{"formula": "BaNd2CoO5", "sg": "Immm", "xc": "hybrid DFT (HSE06)", "remark": "4f levels left out", "calculated least direct gap [eV]": 3.03}